Computed values

When an unsupported (101) nanosheet comprising 6 cationic layers of t-Hf0.5Zr0.5O2 (P42/nmc) (indexed on a 3.6 × 3.6 × 5.2 Å cell, Hf and Zr in alternate planes, with 2 H2O taken up on each face, doped with 1 Sr for Hf and 1 O vacancy per 45 Å² cell, dopants in the second cation layer at the face with the higher vacuum level before doping) is calculated with PBEsol on r2SCAN+rVV10 geometries (remark: the same calculation in r2SCAN+rVV10 missed its lab check; includes a lasting rearrangement of the host), the E_seg, energy with the dopant at the segregated site minus that with it at the film center is -0.401 eV per Sr.